Computed values

CaI2 (Fd-3m); r2SCAN+rVV10; ρ$_{calc}$: 3.98 g/cm3; energy above the convex hull of competing phases: -700 meV atom⁻¹; cohesive energy: 3.55 eV/atom; vs experimental value: CaI2 (P-3m1): density = 3956 kg/m³ (298 K), cohesive energy = 224.7 kcal/mol
LuPdZn (P-62m); DFT-PBE; net spin moment: 0.0 Bohr magnetons per atom
Y2ScTc (Pnma); DFT-r2SCAN; atomic volume: 25 A^3/atom
AsGa$_2$LiSe$_2$ (I$\bar{4}$m2); DFT-HSE06; E$_{form}$: -0.8 eV/atom
wurtzite indium antimonide; HSE06+D3; E$_{form}$: -0.1 eV/atom; vs experimental value: InSb (zincblende, F-43m): formation enthalpy = -29.3 kJ/mol (298 K)
Ba$_3$CuSb$_3$Zn (Amm2); DFT-r2SCAN; ρ$_{calc}$: 5.56 g/cm3; energy above the convex hull of competing phases: 72 meV atom⁻¹; cohesive energy: 3.31 eV/atom; DOS at the Fermi level: 0.23 per eV per atom
As$_2$BaZn$_4$ (Cmmm), no spin; DFT-r2SCAN; ρ$_{calc}$: 6.38 g/cm3; cohesive energy: 2.41 eV/atom; DOS at the Fermi level: 0.214 per eV per atom
Ag$_2$GeS$_3$ (Cmc2$_1$); a calculation of effective masses (r2SCAN on HSE06's structure, without spin-orbit coupling); hole effective mass in the lightest direction: 0.67 m_0; hole effective mass in the heaviest direction: 2.07 m_0; splitting between the top two valence bands at the VBM: 0.37 eV; closest approach in energy of the next band to the lowest conduction band in the vicinity of the CBM: 1.05 eV; minimum splitting between the top two valence bands near the VBM: 0.13 eV; m*$_{max}$ (electrons and holes, all directions, r²SCAN): 2.07 m_0
Li$_6$S$_{11}$Zr$_4$ (C2/m); DFT-r2SCAN; atomic volume: 19 A^3/atom
Ca4Bi2O (I4/mmm); DFT-r2SCAN; ρ$_{calc}$: 5.33 g/cm3; energy above the convex hull of competing phases: -59 meV atom⁻¹; cohesive energy: 3.98 eV/atom
LaMgAg (P-62m); DFT-r2SCAN; ρ$_{calc}$: 5.70 g/cm3; energy above the convex hull of competing phases: -16 meV atom⁻¹; cohesive energy: 3.11 eV/atom; DOS at the Fermi level: 1.04 per eV per atom
Ba2PbZrO6 (P4/nbm); DFT-r2SCAN (remark: without LO-TO splitting); top zone-centre optical mode: 776 cm⁻¹